First-principles data

Task: estimate the rev-vdW-DF2 result for CH3CHCHC* dissociation to CH2CHCHC* + H* at the (100) surface of rhodium (remark: not checked against measurements).
Answer: reaction energy for separately adsorbed reactants and products -0.19 eV

Task: estimate the LAK on r²SCAN geometries result for an O atom (bonded to 2 Ga and 1 Zn at 1.80 to 1.97 Å) in non-crystalline Ga-Zn oxide of metal composition Ga:Zn = 2:1 (defect-free, quenched sample 7) (remark: such values missed their lab check; a learned potential made the glass).
Answer: NQCC C_Q for ¹⁷O 4.52 MHz

Task: estimate the HSE06 (relaxed in HSE06) result for interstitial O in amorphous InGaZnO4 (at a site where it rests at charge 0 as a peroxide ion, with O bonded to Ga at 1.94 Å, Ga at 2.32 Å, and O bonded to Ga at 1.89 Å, Zn at 2.27 Å, Zn at 2.36 Å) (remark: a learned potential made the glass; not checked against measurements, and a related check on crystals missed; one site in one model).
Answer: (-/2-) defect level above the top of the valence band 0.85 eV

Task: estimate the RPBE//r²SCAN+rVV10 result for the removal of one surface atom as Si(g) on initially bare Si(100), with buckled dimers (p(2×2)), after adsorbing 13.5 S per nm² (1.18 nm² cell) (remark: not checked against measurements; a rebuilt layer, which a real surface needn't reach; an upper bound).
Answer: lowest-energy removal cost among the sites examined, any ligands taken off the surface 6.77 eV

Task: estimate the r²SCAN+rVV10//rev-vdW-DF2 result for SiH4 on Co/Si-terminated CoSi(100) with 0.6 iPr-dad nm⁻² preadsorbed (1.56 nm² cell, iPr-dad: 1,4-diisopropyl-1,4-diazabutadiene) (remark: the same calculation in rev-vdW-DF2 missed its lab check on clean surfaces; the energy of spin polarization is rev-vdW-DF2's; an adsorbed state may be short-lived; the slab's lower magnetic state isn't used).
Answer: ΔE_ads (negative for stable adsorption) -1.41 eV

Task: estimate the ωB97X-D3(BJ) result for gaseous Ta(NH2NH)(CH3O)4.
Answer: total dipole moment 2.35 D

Task: estimate the DFT (LDA) result for zinc blende AlN with As on 4.17% of the anion sites (stress-free, Al48N46As2 cell) (remark: not checked against measurements).
Answer: total energy relative to the wurtzite structure 52.0 meV per formula unit

Q: What does r²SCAN with semicore states give for an O atom (bonded to 2 In and 2 Zn at 2.02 to 2.22 Å) in non-crystalline In-Zn oxide of metal composition In:Zn = 2:1 (defect-free, quenched sample 7) (remark: such values missed their lab check; a learned potential made the glass)?
A: The NQCC C_Q for ¹⁷O is 2.46 MHz.